DFT results

[r2SCAN+rVV10] clean Rh(111), surface Rh atom (bonded to 9 Rh, and to Ta of the adsorbate; 0.1 Å below the adsorbate-free surface's top heavy atom) beside intact adsorbed TaCl5, adsorption density 1.01 nm⁻²: shortest bond length Rh-Rh = 2.60 Å, longest bond length Rh-Rh = 2.74 Å, bond length Rh-Ta (to the adsorbate) = 2.45 Å